DFT-PBEsol gives Ni substituting for Zn (site 1 of 2) in MgCd3Zn2O6 (Cm) (1 in 4) (remark: doubtful: the moment doesn't fit the electron count, so bands are partly filled on this k-mesh) a net μ_spin per cell of 2.125 μ_B and a maximum spin magnetic moment on a single atom of 1.536 μ_B.
r²SCAN+rVV10 gives a 2D sheet of 14H polytype of PbI₂ (4-layer) an ionization potential of 6.44 eV.
r²SCAN+rVV10 gives LaNiN (P42/mmc) a heat of formation of -0.99 eV/atom.
vdW-DF-cx predicts that the neutral Agᵢ defect in orthorhombic NaAgO (Cmme, orthorhombic) (relative to the pure elements, supercell of 24 atoms) (remark: doubtful: it includes the strain energy of another functional's geometry) has a formation enthalpy of 2.92 eV.
DFT-PBEsol predicts that the (11-20) surface of V4InC2Sb (P-6m2) (4.6 Å film) has a calculated Eg of 0.00 eV.
TASK gives a sheet of ZrS2I2 (C2/m) (1 layer) an electron affinity χ of 4.24 eV.
optB88-vdW gives a (112̄0)-oriented rhombohedral CdSn₂As₂ surface (R3̄m, rhombohedral) (8.1 Å thick film) a work function Φ of 4.62 eV.
hybrid DFT (HSE06) predicts that rhombohedral In₄Ga₃P₇ (R3m, rhombohedral) has a calculated maximum gap around the Fermi energy of 1.466 eV and a calculated occupied-unoccupied gap of 1.466 eV.
DFT (r2SCAN) gives Ga substituting for Si (site 1 of 2) in TiMo2Si2C5 (P3m1) (1 in 8) an a-axis length of 3.182 Å, a c lattice constant of 13.67 Å, an average of the 4 shortest interatomic distances from the doping site of 2.051 Å and a ΔV/V (per-atom volumes) of 0.946 %.
DFT (r2SCAN) predicts that the Fe(Nb) defect (5-fold site) in gamma-Nb₄N₃ (I4/mmm, tetragonal) (1-in-20 replacement) has a substitutional energy of 1.94 eV.
GW (G0W0@PBEsol) predicts that I substituting for Br in Cs2SnBr2Cl4 (I4/mmm) (1 in 8) has a calculated occupied-unoccupied gap of 3.985 eV.
r²SCAN+D3(BJ) gives the neutral v(Sc) defect in rhombohedral LuScB₂O₆ (R3̄, rhombohedral) (relative to the pure elements, supercell of 40 atoms) (remark: doubtful: it includes the strain energy of another functional's geometry) a formation enthalpy of 15.52 eV.
DFT-PBEsol predicts that the (10-10) surface of TaAs (P63/mmc) (14.4 Å film) has a surface energy per unit area of 1.77 J/m².
SOGGA gives a neutral Nb vacancy (site 2 of 3) in Nb10Ge7 (P-31m) (34-atom cell) a N(E) within ~0.4 eV of EF of 0.559 states/eV per atom.
HSEsol gives the Co(V) defect in β-Zn₂V₂O₇ (with 16.7% cobalt) a calculated occupied-unoccupied gap of 1.097 eV, a net μ_spin per cell of 4 μ_B and a maximum spin magnetic moment on a single atom of 2.707 μ_B.
DFT (r2SCAN) gives a (110)-oriented orthorhombic RuWO₅ surface (Amm2, orthorhombic) (4.0 Å thick film) a surface energy per unit area of 1.06 J/m².